{"compound": "GaAl2N3", "space_group": "P3m1", "system": "(11-20) surface, 4.7 Å film", "method": "PET-OMat-S+D3(BJ) (machine-learned potential)", "E_surf [J/m2]": 2.57}
{"compound": "BaTa2O6", "space_group": "Pbam", "method": "DFT-PBEsol", "lowest optical-branch frequency at the BZ center (negative for an imaginary mode) [cm^-1]": 53.32, "average high-frequency dielectric constant": 4.980}
{"compound": "IrRhO4 (iridium rhodium oxide)", "space_group": "Cmmm, No. 65", "method": "DFT-PBE", "remark": "doubtful", "formation energy [eV/atom]": -0.84}
{"compound": "Mn2Cu2AsSb", "space_group": "P4mm, No. 99", "system": "neutral copper vacancy defect (VCu), 24-atom cell, from the pure elements", "method": "DFT-PBEsol", "remark": "not the ground state", "ΔEf [eV]": -0.34}
{"compound": "CuAlH4 (copper aluminum hydride)", "space_group": "Cmmm, No. 65", "system": "(100) surface plane, 5.9 Å film", "method": "DFT-PBE", "ionization potential [eV]": 4.72}
{"compound": "SO6I2", "space_group": "C2/c, No. 15", "system": "nanosheet, 2 layers", "method": "PBE+D3(BJ)", "ionization potential [eV]": 7.28}
{"compound": "Fe4CoNi2 intermetallic", "space_group": "R-3m, No. 166", "method": "MEAM (force field)", "remark": "without LO-TO splitting", "ω_max(Γ) [cm^-1]": 285}
{"compound": "SnTe2", "space_group": "I41/amd", "system": "neutral Cu interstitial, 24-atom cell, Sn-rich", "method": "DFT (LDA)", "remark": "doubtful: it includes the strain energy of another functional's geometry", "ΔEf [eV]": -0.29}
{"compound": "HfWO4 (hafnium tungsten oxide)", "space_group": "Cmmm, No. 65", "system": "(010) surface plane, 13.9 Å film", "method": "r2SCAN+rVV10", "computed electronic band gap [eV]": 0.00}
{"compound": "HgZnCd2Mg2O6", "space_group": "Cm, No. 8", "method": "SevenNet-0+D3(BJ) (machine-learned potential)", "VRH shear modulus G [GPa]": 24.48, "E_VRH [GPa]": 68.17, "highest phonon frequency at q = 0 for the cell used in the calculation [cm^-1]": 540.8, "mixing energy relative to MgCdZnO3 and MgCdHgO3 in the Cm structure [meV per atom]": 7.994, "ν_VRH": 0.392, "polycrystalline longitudinal sound velocity [km s⁻¹]": 4.742}
{"compound": "BaSi2 (barium silicide)", "space_group": "P6/mmm, No. 191", "system": "(11-20) surface plane, 4.1 Å film", "method": "PBE+D3", "remark": "doubtful: it includes the strain energy of another functional's geometry", "E_surf [J/m2]": 0.63}
{"compound": "BiSb3STe3Se2", "space_group": "Cm, No. 8", "method": "PBE+D3(BJ)", "crystal density [g cm⁻³]": 6.515, "nearest-neighbor distance averaged over all atoms [Å]": 2.746, "lattice parameter a [Å]": 14.64, "lattice constant b [Å]": 4.089, "cell parameter along the c axis [Å]": 9.783, "conventional-cell β [degrees]": 92.86}
{"compound": "GeSiO4", "space_group": "Cmmm", "system": "(010) surface, 9.2 Å film", "method": "WC", "ionization potential [eV]": 7.55}
{"compound": "TaNbGa6 intermetallic", "space_group": "C2/m, No. 12", "system": "(010) surface plane, 3.8 Å film", "method": "PET-MAD-S 1.6 (machine-learned potential)", "E_surf [J/m2]": 1.63}
{"compound": "Ba3SrS6 (barium strontium sulfide)", "space_group": "Imm2, No. 44", "method": "PET-OMat-S+D3(BJ) (machine-learned potential)", "formation energy [eV/atom]": -1.79}
{"compound": "Fe2PtNi9 intermetallic", "space_group": "P4/mmm, No. 123", "method": "DFT-r2SCAN", "magnetic moment per atom [μB/atom]": 1.08}
{"compound": "Ga5NP3As(100) slab", "space_group": "Imm2, No. 44", "system": "5.6 Å film", "method": "r2SCAN0", "ionization potential [eV]": 5.78}
{"compound": "Mo3TlTe3 (molybdenum thallium telluride)", "space_group": "P63/m, No. 176", "system": "(0001) surface plane, 6.8 Å film", "method": "DFT-PBEsol", "E_vac − EF [eV]": 4.35}
{"compound": "Ir4ZnAlB4 (iridium zinc aluminum boride)", "space_group": "C2/m, No. 12", "method": "DFT-r2SCAN", "average volume per atom [Å^3/atom]": 11.2}
{"compound": "CoTe2 (cobalt telluride)", "space_group": "Pnnm, No. 58", "system": "(010) surface plane, 18.6 Å film", "method": "DFT-PBE", "density of states within about 0.2 eV of the Fermi energy [states/eV per atom]": 0.601}
{"compound": "TaMoCo3Ni3 intermetallic", "space_group": "Amm2, No. 38", "method": "DFT-PBEsol", "density of states within about 0.4 eV of the Fermi energy [states/eV per atom]": 0.791}
{"compound": "zircon-type BNbO4", "system": "neutral native oxygen interstitial (O_i), 36-atom cell, from the pure elements", "method": "SevenNet-l3i5+D3(BJ) (machine-learned potential)", "ΔEf [eV]": 2.65}
{"compound": "TiHf3S4Se4", "space_group": "P3m1, No. 156", "system": "neutral selenium vacancy defect (VSe) (site 1 of 4), 48-atom cell, from the pure elements", "method": "MACE-MPA-0+D3(BJ) (machine-learned potential)", "ΔEf [eV]": 3.16}
{"compound": "SnGeO4", "space_group": "Pmn21, No. 31", "system": "neutral oxygen vacancy defect (VO) (next to 3 Sn), 24-atom cell, from the pure elements", "method": "DFT-PBE", "remark": "doubtful: it includes the strain energy of another functional's geometry", "ΔEf [eV]": 3.33}
{"compound": "CuAu-I-type MnPt(110) slab", "system": "10.1 Å film", "method": "DFT (LDA)", "remark": "not the ground state", "magnetic moment per atom [μB/atom]": 2.18}
{"compound": "B6P", "space_group": "R-3m", "system": "C substituting for P, 1 in 4", "method": "HSE06+D3(BJ)", "remark": "doubtful", "net spin magnetization integrated over the cell [μ_B]": 0.250, "maximum spin magnetic moment on a single atom [μ_B]": 0.013}
{"compound": "TaLi2SbO6", "space_group": "R-3, No. 148", "method": "DFT-PBEsol", "average volume per atom [Å^3/atom]": 10.5}
{"compound": "CaScPt4", "space_group": "F-43m", "system": "neutral Sc-on-Ca antisite, 24-atom cell, from the pure elements", "method": "DFT-PBEsol", "ΔEf [eV]": -0.40}
{"compound": "Laves phase Bi2Cs", "system": "tin atom occupying a bismuth lattice site (SnBi), 1 in 16", "method": "rev-vdW-DF2", "remark": "doubtful: it includes the strain energy of another functional's geometry", "energy of substitution [eV]": 0.48}
{"compound": "CuAu-ordered Ga2AsP", "space_group": "P-4m2, No. 115", "method": "PET-MAD-S 1.6 (machine-learned potential)", "bulk modulus K [GPa]": 69}
{"compound": "Sn5Si9 (tin silicide)", "space_group": "Cm, No. 8", "system": "gallium atom occupying a silicon lattice site (GaSi) (site 4 of 9), 1 in 27", "method": "DFT-r2SCAN", "density of states within about 0.4 eV of the Fermi energy [states/eV per atom]": 0.076}
{"compound": "Zn2Hg2S3Se", "space_group": "Pmm2", "method": "DFT-r2SCAN", "bulk modulus K [GPa]": 65}